Q: What does r2SCAN+rVV10 give for CaSn2O3 (Pnma)?
A: The electron affinity EEA of the free-standing monolayer is 2.68 eV, the monolayer thickness excluding van der Waals radii is 4.08 angstrom, the interlayer spacing in the crystal is 6.97 angstrom and the minimum interlayer atom–atom distance is 3.91 angstrom.

Task: estimate the r2SCAN+rVV10 result for Ba2PoI2 (P-3m1).
Answer: electron affinity EEA of the free-standing monolayer 3.38 eV, monolayer thickness excluding van der Waals radii 7.76 angstrom, single-layer strain on separation from the parent crystal -1.7 %, interlayer spacing in the crystal 10.42 angstrom and minimum interlayer atom–atom distance 4.19 angstrom

Q: What does r2SCAN+U+rVV10 give for RbFe2I8 (C2/m)?
A: The electron affinity EEA of the free-standing monolayer is 5.64 eV, the monolayer thickness excluding van der Waals radii is 4.23 angstrom, the interlayer spacing in the crystal is 5.99 angstrom and the minimum interlayer atom–atom distance is 4.03 angstrom.

Task: estimate the r2SCAN+rVV10 result for SbSiSe3 (#148).
Answer: electron affinity EEA of the free-standing monolayer 4.16 eV, monolayer thickness excluding van der Waals radii 3.69 angstrom, single-layer strain on separation from the parent crystal -0.2 %, interlayer spacing in the crystal 6.79 angstrom and minimum interlayer atom–atom distance 3.81 angstrom

Q: What does r2SCAN+rVV10 give for niobium ditelluride (#194) (layer: kind 2 of 2)?
A: The electron affinity EEA of the free-standing monolayer is 5.10 eV, the monolayer total magnetic moment is 1 μB per formula unit, the monolayer thickness excluding van der Waals radii is 3.66 angstrom, the single-layer strain on separation from the parent crystal is 0.0 %, the interlayer spacing in the crystal is 6.89 angstrom and the minimum interlayer atom–atom distance is 3.90 angstrom.

Task: estimate the r2SCAN+rVV10 result for Bi2AlSe2BrCl4 (#2).
Answer: electron affinity EEA of the free-standing monolayer 6.19 eV, monolayer thickness excluding van der Waals radii 13.66 angstrom, interlayer spacing in the crystal 10.36 angstrom and minimum interlayer atom–atom distance 3.41 angstrom

Q: What does r2SCAN+rVV10 give for Sn(SO4)2·2H2O (#14)?
A: The electron affinity EEA of the free-standing monolayer is 4.07 eV, the monolayer thickness excluding van der Waals radii is 4.89 angstrom, the interlayer spacing in the crystal is 6.65 angstrom and the minimum interlayer atom–atom distance is 1.60 angstrom.

Task: estimate the r2SCAN+rVV10 result for Cu2SnTe2 (C2/c).
Answer: electron affinity EEA of the free-standing monolayer 3.68 eV, monolayer thickness excluding van der Waals radii 3.41 angstrom, interlayer spacing in the crystal 6.51 angstrom and minimum interlayer atom–atom distance 3.42 angstrom

Task: estimate the r2SCAN+rVV10 result for nickel disulfide (#166).
Answer: electron affinity EEA of the free-standing monolayer 5.37 eV, monolayer thickness excluding van der Waals radii 2.37 angstrom, single-layer strain on separation from the parent crystal 0.0 %, interlayer spacing in the crystal 5.90 angstrom and minimum interlayer atom–atom distance 3.53 angstrom

Q: What does r2SCAN+rVV10 give for AgSnH2F8 (#2)?
A: The electron affinity EEA of the free-standing monolayer is 8.00 eV, the monolayer thickness excluding van der Waals radii is 2.76 angstrom, the interlayer spacing in the crystal is 4.44 angstrom and the minimum interlayer atom–atom distance is 2.64 angstrom.

Q: What does r2SCAN+rVV10 give for CmOAt (#129)?
A: The electron affinity EEA of the free-standing monolayer is 2.91 eV, the monolayer thickness excluding van der Waals radii is 6.25 angstrom, the single-layer strain on separation from the parent crystal is 0.0 %, the interlayer spacing in the crystal is 9.50 angstrom and the minimum interlayer atom–atom distance is 4.34 angstrom.

Task: estimate the r2SCAN+rVV10 result for GeP (P-3m1).
Answer: electron affinity EEA of the free-standing monolayer 4.44 eV, monolayer thickness excluding van der Waals radii 4.54 angstrom, single-layer strain on separation from the parent crystal -0.4 %, interlayer spacing in the crystal 7.64 angstrom and minimum interlayer atom–atom distance 3.75 angstrom

Q: What does r2SCAN+rVV10 give for neptunyl(VI) fluoride (#166)?
A: The electron affinity EEA of the free-standing monolayer is 7.17 eV, the monolayer thickness excluding van der Waals radii is 3.46 angstrom, the interlayer spacing in the crystal is 5.00 angstrom and the minimum interlayer atom–atom distance is 2.86 angstrom.

Q: What does r2SCAN+rVV10 give for SiTeS (#14)?
A: The electron affinity EEA of the free-standing monolayer is 3.50 eV, the monolayer thickness excluding van der Waals radii is 3.83 angstrom, the interlayer spacing in the crystal is 6.82 angstrom and the minimum interlayer atom–atom distance is 3.84 angstrom.

Q: What does r2SCAN+rVV10 give for MgAl2Te4 (#166)?
A: The electron affinity EEA of the free-standing monolayer is 3.35 eV, the monolayer thickness excluding van der Waals radii is 10.49 angstrom, the single-layer strain on separation from the parent crystal is 0.0 %, the interlayer spacing in the crystal is 14.06 angstrom and the minimum interlayer atom–atom distance is 4.32 angstrom.

Q: What does r2SCAN+rVV10 give for AuAlSe2 (#72)?
A: The electron affinity EEA of the free-standing monolayer is 2.88 eV, the monolayer thickness excluding van der Waals radii is 2.83 angstrom, the interlayer spacing in the crystal is 4.70 angstrom and the minimum interlayer atom–atom distance is 3.57 angstrom.